Simulation summary

At the r2SCAN+rVV10 level, NbCl5 on the Si(100)-(2×1):H surface, one H on every dimer atom (undissociated, 0.85 molecules/nm²) (remark: not checked against measurements) shows a binding energy to the surface (negative if bound) of -0.73 eV.
At the ωB97M-V//r2SCAN+rVV10 level, benzotriazole adsorbed on amorphous SiO2 with 2.1 OSiMe3 and 2.1 OH per nm² (undissociated, 0.69 molecules/nm²) (remark: not checked against measurements; distant slab atoms move, so it may depend on the cell's size; one small patch, and a learned potential made the glass; the surface is metastable, as it has a lower form) shows a binding energy to the surface (negative if bound) of -0.97 eV.
According to HSE06-D3//r2SCAN+rVV10, Et2O adsorbed on hydroxylated α-Al2O3(0001), with 15.3 bridging OH per nm² (undissociated, 0.73 molecules/nm²) (remark: not checked against measurements) has a binding energy to the surface (negative if bound) of -0.74 eV.
According to RPA@PBEsol//r2SCAN+rVV10, AlMe2Cl adsorbed on fluorinated monoclinic HfO2(-111), with 18.3 F per nm² (coverage 0.76 per nm², intact) (remark: not checked against measurements; counts from the monomer, though the vapour can be largely dimers; the surface is metastable, as it has a lower form; a bond of the surface opens) has a binding energy to the surface (negative if bound) of -1.32 eV.